Pt5Ge in C2/m, interstitial P; r²SCAN; binding energy of an extra phosphorus atom to the host lattice -0.22 eV; ΔV_rel(P_i) 22.1 Å^3; ΔM_tot of the cell on adding one P atom 0.00 μB
trigonal Ba2CaO3 in P-3m1, interstitial P atom; r²SCAN (remark: may include the filling of a band, with the framework broken); binding energy of an extra phosphorus atom to the host lattice -2.81 eV
beta-ZrSi in Cmcm, interstitial P atom; r²SCAN; binding energy of an extra phosphorus atom to the host lattice -3.04 eV; ΔV_rel(P_i) 20.5 Å^3; ΔM_tot of the cell on adding one P atom 0.00 μB
monoclinic Y2(CN2)3 in C2/m, interstitial P atom; r²SCAN (remark: may include the filling of a band); binding energy of an extra phosphorus atom to the host lattice -3.78 eV